hafnia (HfO2) [Pca21], N–Al complex (NO–AlHf), charge +3, spin 1/2, on the O site with 3 Hf at a mean 2.10 Å, about C1 symmetry, nucleus: Hf with 7 O at 2.09 to 2.25 Å, 3.17 Å from the atom with the most spin / hybrid DFT (HSE06) (remark: the electron may be partly the host's own) / net spin within the atom's Voronoi cell: 0.004 electrons / p-orbital spin population in the atom's PAW sphere: 0.001 electrons / d-projected spin magnetization within the atom's PAW sphere: 0.004 electrons
4H-silicon carbide, C–Ti complex (C_i–Ti_Si), 4H polytype, charge -1, spin 1/2, on the quasi-cubic site of Si, about Cs symmetry, nucleus: Si with 4 C at 1.85 to 1.90 Å, 2.89 Å from the atom with the most spin, mean of 2 alike / r²SCAN on HSE06 geometries / net spin within the atom's Voronoi cell: 0.004 electrons